According to HSE06, the In_{Mo} defect in 2H-molybdenum disulphide (remark: a lower state may be missing; not checked against measurements) has a charge-state transition level (-1/-2) under the CBM of 0.34 eV.

According to rev-vdW-DF2, H on S's site in free-standing monolayer 1T-PtS2 (remark: such values missed their lab check) has a charge-state transition level (0/-1) under the CBM of 0.30 eV.

According to HSE06, nitrogen substituting for oxygen in amorphous indium gallium zinc oxide (In:Ga:Zn = 2:2:1) (at an O site with original bond lengths of 1.86 and 1.92 Å (Ga–O) and 2.17 Å (In–O)) (remark: a learned potential made the glass; not checked against measurements, and a related check on crystals missed; a single hole may be bound too weakly; one site in one model) has a charge-state transition level (+1/0) under the CBM of 0.83 eV and a charge-state transition level (+1/0) referenced to the VBM of 1.64 eV.

According to DD-RSH-CAM, W on Nb's site in ferroelectric LiNbO3 in R3c (remark: spin-orbit coupling matters here, and is left out; less sure for a partly filled d or f shell; the carriers may be the host's own; a charge may not be stable) has a charge-state transition level (-1/-2) under the CBM of 0.45 eV.

According to HSE06 (relaxed in HSE06), O-vacancy defect in a-In-Al-Zn-O of metal composition In:Al:Zn = 3:1:2 (atomic) (averaged across sites) (remark: a learned potential made the glass; not checked against measurements; the RPA puts such levels lower in energy; some of its traps are shallow in r2SCAN, and may ionise in a larger cell) has a charge-state transition level (+2/0) under the CBM of -0.23 eV, a thermodynamic transition level ε(+2/0) measured downwards from the CBM, after any downhill hop in each charge state of -0.41 eV and an E_C − ε(+2/0), both charge states at one site of -0.03 eV.

According to DD-PBE0, fluorine substituting for oxygen in amorphous indium gallium zinc oxide (In:Ga:Zn = 5:1:3) (O site, defect-free cell: d(O–Zn) = 1.99, 2.12 Å, d(O–In) = 2.08, 2.19 Å) (remark: a learned potential made the glass; not checked against measurements; one site in one model; one of its charges may have a lower form; may include the glass's own relaxation) has a charge-state transition level (+1/-1) under the CBM of -0.59 eV.

According to DD-PBE0, chlorine substituting for oxygen in amorphous indium gallium zinc oxide (In:Ga:Zn = 1:4:1) (averaged across sites) (remark: a learned potential made the glass; not checked against measurements; some of its traps are shallow in r2SCAN, and may ionise in a larger cell) has a charge-state transition level (+1/-1) under the CBM of -0.04 eV.

According to DD-PBE0, substitutional F on the O site in amorphous Ga-Zn-O (Ga:Zn = 1:2) (at an O site with original bond lengths of 1.86 and 1.88 Å (Ga–O) and 1.96 Å (Zn–O)) (remark: a learned potential made the glass; not checked against measurements; one site in one model; one of its charges may have a lower form) has a charge-state transition level (+1/-1) under the CBM of 0.06 eV.